{"formula": "orthorhombic WO₃", "sg": "#57", "case": "conduction-band electrons", "xc": "r2SCAN + SOC", "Seebeck coefficient at 900 K and a carrier concentration of 1e+18 cm⁻³ [μV K⁻¹]": -642, "Seebeck coefficient at 900 K and a carrier concentration of 1e+19 cm⁻³ [μV K⁻¹]": -443, "Seebeck coefficient at 900 K and a carrier concentration of 1e+20 cm⁻³ [μV K⁻¹]": -247, "Seebeck coefficient at 900 K and a carrier concentration of 1e+21 cm⁻³ [μV K⁻¹]": -76}
{"formula": "ZnZrNb2O8", "sg": "P2", "case": "electrons", "xc": "r2SCAN + SOC", "Seebeck coefficient at 900 K and a carrier concentration of 1e+18 cm⁻³ [μV K⁻¹]": -841, "Seebeck coefficient at 900 K and a carrier concentration of 1e+19 cm⁻³ [μV K⁻¹]": -643, "Seebeck coefficient at 900 K and a carrier concentration of 1e+20 cm⁻³ [μV K⁻¹]": -445, "Seebeck coefficient at 900 K and a carrier concentration of 1e+21 cm⁻³ [μV K⁻¹]": -250}